Computed values

C14H12O3N4 (space group P21), gap: HSE06, wavelength: 589, thickness: 500 by r2SCAN+D4 with independent particles and HSE06's gap -> polarization anisotropy of the absorption onset 0.72 eV, absorption coefficient at 589 nm 0.00 per μm, maximum theoretical power conversion efficiency (PCE) of a solar absorber layer 500 nm thick 9.3 %, ε∞ (IPA) 3.82
Mg3NiO4 (space group Pm-3m), gap: HSE06, wavelength: 589, thickness: 500 by r2SCAN+U with independent particles and HSE06's gap -> polarization anisotropy of the absorption onset 0.00 eV, absorption coefficient at 589 nm 0.00 per μm, maximum theoretical power conversion efficiency (PCE) of a solar absorber layer 500 nm thick 0.0 %, ε∞ (IPA) 3.31, Abbe number 38.9